First-principles data

* otherwise H-covered Si(110), reaction SiH3CH3(g) → SiH2CH3* + H* (dissociative adsorption) at two bonded surface atoms (bare Si and bare Si), 1.25 nm² cell: transition-state theory on HSE06-D3(BJ)//r2SCAN+rVV10 (remark: r2SCAN+rVV10 missed its lab check on barriers) log10(rate/s⁻¹) per free site from the gas at 1 Torr, 400 °C 2.6, log10(rate/s⁻¹) per free site from the gas at 1 Torr, 600 °C 2.4, log10(rate/s⁻¹) per free site from the gas at 1 Torr, 800 °C 2.3, log10(rate/s⁻¹) per free site from the gas at 1 Torr, 1000 °C 2.3, log10 k (s⁻¹) for barrier crossing from the adsorbed state, 400 °C 9.5, log10 k (s⁻¹) for barrier crossing from the adsorbed state, 600 °C 10.1
* an isolated pair of neutral Tc and Ba atoms, lowest electronic state found, relative to the separate atoms: scalar-relativistic MP2 (remark: not checked against measurements) V(r = 0.35 Å) 8938.8 eV, V(r = 0.4 Å) 6171.4 eV, V(r = 0.45 Å) 4454.4 eV, V(r = 0.5 Å) 3303.1 eV, V(r = 0.7 Å) 1085.5 eV, V(r = 0.8 Å) 658.7 eV
* gas-phase reaction Hf(N(CH3)2)3Cp + cyclo[OSiH2OSiH2] → Hf(OSiH2OSiH2N(CH3)2)(N(CH3)2)2Cp, second reactant: a molecular model of a siloxane ring of two Si; surface modeled: silica: PBE0-D3(BJ)//ωB97X-D3(BJ) (remark: not checked against measurements) 298 K enthalpy of the transition structure for elementary step 2 of 2 on the singlet PES relative to infinitely separated reactants -112.2 kJ mol⁻¹
* V_O + 2 N (replacing 2 O beside the vacancy) near the a-InGaZnO4/a-SiO2 interface (model no. 2), in the amorphous InGaZnO4, 1.2 Å away from interface 1: DFT-HSE06 (remark: one site in one model) total spin moment in charge state 0 0.00 Bohr magnetons
* zb-AlN:Zn,Ti with Zn on 25% and Ti on 25% of cation sites, stress-free, Al24Zn12Ti12N48 SQS supercell, one configuration: r2SCAN+rVV10 effective coordination number of N 3.8, mean interatomic distance from N to its bonded neighbors 1.924 Å
* bare TiN(100), tricarbonyl(trimethylenemethane)ruthenium adsorbed on a full inhibitor layer of butyltrihydroxysilane (bound by Si(nBu)(OH)3 → SiC4H11O3* + ½ H2; 5.6 per nm²), 1.78 nm² cell: r2SCAN+rVV10 (remark: its electronic state is in doubt) smallest separation between an Ru atom of the molecule and an H atom of an inhibitor 3.27 Å, height of the precursor's Ru relative to the undisturbed layer's topmost non-H atom 3.9 Å, sum of the Bader net atomic charges over the adsorbed molecule 0.00 e
* cubic calcium fluoride, interstitial Zn atom (Zn_i): DFT-HSE06 (remark: a lower state may be missing; the host's gap may be too narrow; this method missed its lab check) (0/2+) thermodynamic transition level above the valence band edge 6.17 eV, (0/2+) thermodynamic transition level below the conduction band edge 3.28 eV, (2-/0) thermodynamic transition level above the valence band edge 8.71 eV, (2-/0) thermodynamic transition level below the conduction band edge 0.74 eV
* amorphous HfO2 surface with an OH density of 6.7 nm⁻², reaction HfCl4 → HfCl3* + Cl* at a full inhibitor layer of trimethoxy(propyl)silane (bound by Si(nPr)(OMe)3 + H* → SiC5H13O2* + CH4O; 2.5 per nm²), at a gas pressure of 10 Pa, in a 1.19 nm² simulation cell: transition-state theory on r2SCAN+rVV10 (remark: not checked against measurements; from a constrained structure, not a true saddle; in the adsorbed product the ligand only bridges to the surface; one patch of a glass that a learned potential made; the product can fall back, so it assumes a further step that takes 1 s; the top may be a constrained point on the way into the layer; with estimated vibrations) base-10 logarithm of the per-site net rate in s⁻¹ at 150 °C, assuming no competing reactions 1.5, base-10 logarithm of the per-site net rate in s⁻¹ at 250 °C, assuming no competing reactions -1.3, base-10 logarithm of the per-site net rate in s⁻¹ at 350 °C, assuming no competing reactions -3.2
* bare W(110) surface, ordered monolayer of the carboxylic acid C13H10O2 (R-COOH → RCOO* + ½ H2, R = biphenyl-4-yl): BEEF-vdW on rev-vdW-DF2 geometries (remark: this kind of calculation missed its lab check; at one density or more, a carboxylate has bent over, and binds through its carbon too) coverage Γ of lowest E per molecule (tested at 3.54, 4.04 and 4.72) 4.04 molecules/nm²
* interstitial S inside the layer of free-standing monolayer TiS3: DFT-HSE06 (remark: the same atoms are lower as another defect; a charge is only barely stable; such values missed their lab check) (+/2+) thermodynamic transition level above the valence band edge -0.31 eV, (+/2+) thermodynamic transition level below the conduction band edge 1.40 eV, charge-state transition energy E(+2/+1) on the absolute vacuum scale -6.08 eV, (0/+) thermodynamic transition level above the valence band edge 0.09 eV, (0/+) thermodynamic transition level below the conduction band edge 1.00 eV, charge-state transition energy E(+1/0) on the absolute vacuum scale -5.67 eV
* clean Ru(0001) surface, surface Ru atom (bonded to 9 Ru, and to O of the adsorbate; level with the adsorbate-free surface's top heavy atom; one of 2 alike) beside intact adsorbed acetone, adsorption density 0.99 nm⁻²: PBEsol ΔSCF on r2SCAN+rVV10 geometries ruthenium 3d5/2 electron binding energy below the Fermi level after calibration against a single experimental peak 279.75 eV, Ru 3d5/2 CLS relative to the substrate component -0.24 eV
* wurtzite GaN with Mg on 12.5% of the cation sites and Si on 12.5% of the cation sites, stress-free, one quasi-random Ga36Mg6Si6N48 cell, single domain: DFT-HSE06 (remark: not checked against measurements) e33 piezoelectric coefficient 0.85 C/m², e31 piezoelectric coefficient -0.42 C/m², e15 piezoelectric coefficient -0.30 C/m², thin-film piezoelectric stress constant e31,f (clamped) -0.64 C/m²
* Ge(100)-(2×1), with one F on each dimer atom, etch step (*Ge)2(*GeF)GeF + HF(g) → (*Ge)(*GeF)GeF2 + *GeH (HF breaking the Ge-Ge back bond), 1.28 nm² cell: r2SCAN+rVV10 (remark: this method missed its lab check on barriers) intrinsic activation barrier (referenced to the adsorbed reactants) 1.68 eV, transition state energy ETS referenced to the free reactants 1.09 eV, reverse barrier height 0.98 eV
* t-Hf0.5Zr0.5O2:Mg (P42/nmc) with 6.25% Mg on the cation sublattice and 3.12% charge-compensating V_O on the O sublattice, lattice-matched to the polar phase's (001) plane under -2% biaxial strain, own minimum-energy orientation, cation disorder from a single Hf15Zr15Mg2O62 SQS: DFT-r2SCAN (remark: not checked against measurements; the tetragonal cell is distorted, and is tetragonal only on average) mean electronic dielectric constant 4.76
* rutile TiO2, (110) film at +2% biaxial strain, space group Ima2, the ideal rutile cell's axes a ≤ b: DFT (LDA) (remark: not checked against measurements; functionals disagree on how polar it is; the cell is polar, so this may be a frozen ferroelectric's response; undoped rutile TiO2 comes out much too soft) ionic polarisation using formal charges 3.0 μC/cm2
* dissociative electron attachment to gas-phase SnCl2Br yielding Cl⁻ and SnClBr: PBE0-D3(BJ)//ωB97X-D3(BJ) (remark: not checked against measurements) thermochemical threshold at 0 K -1.56 eV
* clean (110) surface of NiAl, Sn atom (in ClSn; bonded to Cl, and to Ni of the surface) of reacted SnCl4 (split into Cl3Sn (on Al and Ni) and Cl (on Al and Ni)), adsorption density 1.08 nm⁻²: RPBE ΔSCF on r2SCAN+rVV10 geometries (remark: not checked against measurements; other products may be lower) work-function-corrected Sn 3d5/2 binding energy shift vs. Sn with 4 bonded Cl neighbours in SnCl4 vapour (Φ of the adsorbate-free surface added) -4.45 eV
* amorphous In-Ga oxide (In:Ga = 1:5), Ga atom (neighbours O at 1.80, 1.93, 2.11 and 2.23 Å; H at 1.56 Å; nearest metal Ga at 2.89 Å; 1.56 Å from the defect) at interstitial H (charge -1; as H on metal; nearest metals Ga at 1.6 Å, Ga at 2.0 Å, Ga at 2.4 Å, In at 3.1 Å and Ga at 3.2 Å): DFT-r2SCAN (remark: such values missed their lab check; a learned potential made the glass; usually not the lowest form at this charge) ⁷¹Ga QCC (C_Q) -34.0 MHz, EFG tensor asymmetry 0.86
* 4H-silicon carbide, O-O pair (O_i–O_i), 4H polytype, charge -1, spin 1/2, about C1 symmetry, nucleus: O with 3 Si at 1.75 to 1.91 Å, part of the defect, 2.1 Å from the atom with the most spin: DFT-HSE06 (remark: this charge is never the stable one) ¹⁷O Fermi contact term -53.4 MHz, anisotropic ¹⁷O hyperfine coupling constant b (A∥ = a + 2b) -52.1 MHz, oxygen-17 quadrupole coupling constant (QCC) -5.65 MHz, asymmetry parameter of the electric-field-gradient (EFG) tensor 0.47, site spin magnetisation (Voronoi-cell integration) 0.284 electrons, s-projected spin magnetization within the atom's PAW sphere 0.008 electrons
* cobalt monosilicide (CoSi) (P2_13, #198), free-standing (100) slab, 0.88 nm thick,, 16 atomic layers, both surfaces Co/Si-terminated and cut 0.87 Å above the next Co/Si plane, T = 300 K, transport along the higher-conductivity in-plane <100> direction: PBEsol on rescaled r2SCAN geometries (remark: not checked against measurements; functionals differ widely on its moments) ballistic conductance divided by width (Gb/W) 4.72 G₀/nm, ballistic conductance per unit cross-sectional area 0.417 ×10¹⁵ S/m², ballistic conductance per unit area relative to bulk 5.51, σ/σ_bulk (same constant τ) 4.65
* a-InGaZnO (In:Ga:Zn = 1:3:2), Ga atom (neighbours O at 1.86, 1.86, 1.89 and 1.98 Å; nearest metal Ga at 2.98 Å; 2.1 Å from the defect) at an O vacancy (charge +1; the missing O was bonded to 1 In and 2 Ga; nearest metals In at 2.1 Å, Ga at 2.1 Å, Ga at 2.8 Å, Ga at 3.2 Å and Ga at 3.3 Å): DFT-r2SCAN (remark: a learned potential made the glass; it may ionize in a larger cell; this form is never the stable one in HSE06) s-projected atomic spin population (PAW sphere) 0.010 electrons, p-projected spin density integrated over the atomic PAW sphere 0.008 electrons, l = 2 spin population in the atom's PAW augmentation sphere 0.008 electrons
* one Nb atom on free-standing monolayer h-BN with a four-atom hole (one N and its three neighbours) whose 6 rim atoms each carry one H: r2SCAN+rVV10 (remark: not checked against measurements; a trap on the path costs more to leave; assumes that the spin changes freely) Eb for penetration through the sheet, from the landing site 0.93 eV
* ordered Hf0.5Zr0.5O2 (P-1, #2), Cr incorporated on the Zr sublattice (Cr_Zr), chemically ordered alloy: DFT-r2SCAN shortest Cr–O separation, defect charge +2 1.67 Å, displacement of Cr from the lattice site in charge state +2 0.24 Å, shortest Cr–O separation, defect charge +1 1.68 Å, displacement of Cr from the lattice site in charge state +1 0.27 Å, shortest Cr–O separation, defect charge -2 1.96 Å, displacement of Cr from the lattice site in charge state -2 0.51 Å
* C2H5* → CH3* + CH2* on Al-terminated θ-CuAl2(001): r2SCAN+rVV10//rev-vdW-DF2 (remark: not checked against measurements) reaction energy E_rxn, non-interacting separate adsorbates -0.60 eV
* amorphous In-Ga-Zn oxide (In:Ga:Zn = 2:1:1), O atom (bonded to 1 In, 1 Ga and 1 Zn at 1.79 to 2.08 Å), defect-free, quenched sample 5: HSE06 on r2SCAN geometries (remark: such values missed their lab check; a learned potential made the glass) ¹⁷O quadrupole coupling constant (C_Q) 4.82 MHz
* the reaction C6H6* + O* → cyclo[CCHCHCHCHCH]* + OH* on Mo(321): RPBE//rev-vdW-DF2 activation energy relative to the separately adsorbed reactants 1.15 eV
* niobium (Nb) (Im-3m, #229), unsupported nanowire of diameter 1.34 nm with its axis along [110], made, periodic cell containing 36 atoms: PBEsol on rescaled r2SCAN geometries (remark: not checked against measurements) energy per atom relative to the bulk crystal at 0 K 0.866 eV/atom, surface excess energy based on nominal area at 0 K 2.59 J/m²
* magnesium oxide (MgO), As incorporated on the O sublattice (As_O), 1 × 10²⁰ cm⁻³ neutral defects, each with 1 unpaired spin: HSE06 (partly with r2SCAN force constants) + T-matrix and Boltzmann transport (remark: the same calculation in r2SCAN missed its lab check; leaves out scattering by the defect's spin or reorientation) average phonon-defect scattering rate at 2 THz due to force-constant changes only 2.3 ns⁻¹, average phonon-defect scattering rate at 3 THz due to force-constant changes only 17 ns⁻¹, average phonon-defect scattering rate at 4 THz due to force-constant changes only 90 ns⁻¹, average phonon-defect scattering rate at 6 THz due to force-constant changes only 440 ns⁻¹, average phonon-defect scattering rate at 8 THz due to force-constant changes only 210 ns⁻¹, average phonon-defect scattering rate at 12 THz due to force-constant changes only 280 ns⁻¹
* the reaction Ta((CH3)3CN)(N(CH3)2)3(g) + 3 AlH3(N(CH3)3)(g) → Al3Ta(s) + (CH3)3CNH2(g) + 3 N(CH3)3(g) + 3 CH3NCH2(g) + 5 H2(g): rev-vdW-DF2 (remark: this method missed its lab check, putting depositions too far uphill) electronic contribution to the reaction energy 2.96 eV, reaction free energy at 200 °C with each gas at 1 bar -2.55 eV, reaction free energy at 300 °C with each gas at 1 bar -3.59 eV, reaction free energy at 400 °C with each gas at 1 bar -4.63 eV
* the aqueous cleavage of the Si-Si bond of SiH(NH2)2-SiH3 (a cluster model of silicon-rich nitride) by OH⁻, 3 further explicit waters, etchant at 1 mol/L, associative path: DLPNO-CCSD(T)/CBS//B3LYP-D4 plus ωB97M-V/SMD solvation (remark: this method missed its lab check) ΔG‡ at 25 °C (maximum rise in G from the reactants or any prior minimum) 48.8 kJ mol⁻¹, log10(k_Eyring/s⁻¹) per bond at 25 °C with 1 mol/L etchant 4.2
* CH3NH* → CH3* + NH* on Si-terminated tetragonal MoSi2(112): optB88-vdW//rev-vdW-DF2 (remark: not checked against measurements) reaction energy E_rxn, non-interacting separate adsorbates -0.86 eV
* polar orthorhombic (Pca21) HfO2 with La on 12.5% of the cation sites and compensating vacancies on 3.12% of the O sites, stress-free, one quasi-random Hf28La4O62 cell, single domain, axis 1 the long one and 3 along the polarization as counted from fluorite: r2SCAN+rVV10 (remark: not checked against measurements) C44 75 GPa, C55 64 GPa, C66 87 GPa